r²SCAN predicts that AlB2-type BaGa2 (P6/mmm) has an electronic density of states near the Fermi level (within about 0.2 eV) of 0.574 states/eV per atom, a VRH shear modulus G of 29.48 GPa, an isotropic Young's modulus in the Voigt–Reuss–Hill (VRH) scheme of 71.34 GPa, a C11 of 88.93 GPa, a C12 of 26.99 GPa and a C13 of 16.14 GPa.
PBEsol gives Nb3TaVN5 (Cm) (+1% biaxial strain in the (001) plane) (remark: doubtful: the average over energy may be far from the value at the Fermi level itself, and can even change the other way) an electronic density of states near the Fermi level (within about 0.2 eV) of 0.141 states/eV per atom.
r²SCAN predicts that tetragonal Pd2HfGe2 (I4/mmm) has an electronic density of states near the Fermi level (within about 0.2 eV) of 0.472 states/eV per atom.
r²SCAN predicts that Zr3PdNiCuAl3 (P-6) has an electronic density of states near the Fermi level (within about 0.2 eV) of 0.541 states/eV per atom.
PBEsol predicts that RuCu7 (Fm-3m) has an electronic density of states near the Fermi level (within about 0.2 eV) of 0.663 states/eV per atom.
LDA gives monoclinic TiPtCo2 (P21/m) an electronic density of states near the Fermi level (within about 0.2 eV) of 1.084 states/eV per atom, a spin polarisation in the vicinity of the Fermi level of -44.67 % and a highest spin magnetic moment among all atomic sites of 1.131 μB.
BEEF-vdW predicts that monoclinic TaPt2S4Te2 (C2/m) ((001) biaxial strain, ε = +3%) has an electronic density of states near the Fermi level (within about 0.2 eV) of 0.555 states/eV per atom.
LDA predicts that Ba2FeIr4Ge3 (P-4m2) has an electronic density of states near the Fermi level (within about 0.2 eV) of 0.617 states/eV per atom, a spin polarisation in the vicinity of the Fermi level of -35.88 % and a highest spin magnetic moment among all atomic sites of 3.014 μB.